Computed values

When Be2Zn3CdSe2Te4 in C2 is calculated with TASK, the theoretical band gap is 2.54 eV.
When AlKS3 in Cmc21, no. 36 is calculated with PET-OMAD-S (machine-learned potential) (remark: without LO-TO splitting), the highest optical phonon frequency at Γ is 471 cm-1.
We ran r2SCAN+SOC on Al2IrRu3Ti2 in P4/mmm, no. 123 and found that its volume is 13.9 Å3/atom.
We ran HSE06 on Pt5W in P-62m, no. 189 (uniaxial strain ε = +3% along [1-100]) and found that its wavenumber of the lowest-lying optical phonon at the Brillouin zone centre (negative if imaginary) is 63.67 cm-1.
When Br3SrTl in R3c, no. 161 is calculated with PBEsol, the volume is 37.7 Å3/atom.
We ran r²SCAN on cubic Ge2In2O7 and found that its density is 7.004 g/cc, its mean distance to the closest neighbouring atom is 1.945 Å, its lattice parameter along the a axis is 9.738 Å and its average distance from Ge to its 6 nearest neighbors is 1.884 Å.
When Cl2F4HfK2 in C2/m, no. 12 is calculated with r2SCAN+SOC, the CBM effective mass is 3.80 m₀.
When MnPb2 in I4/mcm (+3% shear strain between [110] and [001]) is calculated with PBEsol, the wavenumber of the lowest-lying optical phonon at the Brillouin zone centre (negative if imaginary) is 51.95 cm-1.
We ran HSE06 on As2CNV4 in P-3m1, no. 164 and found that its heat of formation is -0.74 eV per atom.
When InNiBi in F-43m is calculated with PBEsol (remark: without LO-TO splitting), the highest optical phonon frequency at Γ is 145 cm-1.
We ran PBEsol on Rb4SSe in R-3m (remark: without LO-TO splitting) and found that its highest optical phonon frequency at Γ is 161 cm-1.
When Br2Cl3ILi6 in P1, no. 1 is calculated with r2SCAN+D3(BJ) (remark: doubtful: it includes the strain energy of another functional's geometry), the energy of mixing ΔE_mix (reference states: Li3BrI2 and Li3BrCl2, both in space group Imm2) is 10.21 meV/atom.